Computed values

According to r2SCAN, a (100)-oriented slab of Fe$_2$Co$_3$Ni$_2$ (about 8 Å thick (on the ordered crystal's own axes)) has a magnetic moment of 1.84 μB per atom. According to PET-MAD-S 1.6+D3(BJ) (machine-learned potential), a freestanding sheet of triclinic BaV$_2$F$_{12}$ (P1) (2 layers) has a cleavage energy of 0.16 J/m². According to HSE06, a monoclinic SrCuInSe$_3$(0 1 0) slab (P2$_1$/m) (8.1 Å film) has a mean distance to the nearest neighbour of 2.566 Å, a distance between the film's outermost nuclei of 8.318 Å and a shortest distance between two atoms of 2.357 Å. According to HISS+SOC, an orthorhombic Na$_2$PtS$_2$(0 1 0) slab (Immm) (13.2 Å film) has a calculated band gap of 2.01 eV. According to r2SCAN, a Fe-for-Si substitution (FeSi) in Mn5Si3-type pentatitanium trisilicide (1 in 12) has a substitution energy of 2.81 eV. At the HSE12s+SOC level, a monoclinic Ba$_2$CaMoO$_6$(0 1 0) slab (C2/m) (8.8 Å film) shows a calculated smallest direct gap of 3.393 eV. At the PBEsol level, monoclinic Al$_8$PNAs$_2$Bi$_2$Sb$_2$ (Pm) shows a volume of 24.9 Å³ per atom. According to PBEsol+D3, rhombohedral Mg$_2$SbAsSe$_6$ (R3) has an energy of mixing from MgSbSe3 and MgAsSe3 in the R-3 structure of 3.128 meV/atom. At the HSE06+D3(BJ) level, a sheet of Pt4S2Se3Te3 (Cm) (2 layers) shows a calculated band gap of 0.00 eV. According to HSE06, the (010) surface of YAu6Al (C2/m) (10.8 Å film) (remark: doubtful) has a density of states within about 0.2 eV of the Fermi level of 0.240 states/eV per atom. According to r2SCAN, a neutral Ag vacancy defect (VAg) (site 3 of 4) in triclinic Pt$_3$Ag$_2$ (P1) (30-atom cell, Pt-rich) has a formation energy of 1.14 eV. At the optPBE-vdW level, the (10-10) surface of ZrAgAl (P-62m) (17.6 Å film) (remark: doubtful: it includes the strain energy of another functional's geometry) shows a surface energy of 1.76 J/m². At the TM level, orthorhombic Ni$_2$AgZnF$_8$ (Cmmm) (remark: not the ground state) shows a largest spin moment on one atom of 1.652 μB. At the r²SCAN+SOC level, a neutral Ge vacancy defect (VGe) (4-fold site) in tetragonal Sr$_2$Ir$_4$AlGe$_3$ (P-4m2) (30-atom cell) shows a density of states within about 0.4 eV of the Fermi level of 0.391 states/eV per atom. According to r2SCAN, a Ga-for-Ge substitution (GaGe) (4-fold site) in orthorhombic Ca$_2$Pd$_4$SnGe$_3$ (C222) (1 in 9) has a substitution energy of -0.40 eV. At the HSE06 level, Fe substituting for Mn (site 1 of 3) in Li7Mn5O12 (P2/m) (1 in 10) (remark: doubtful: it includes the strain energy of another functional's geometry) shows a substitution energy of -0.71 eV.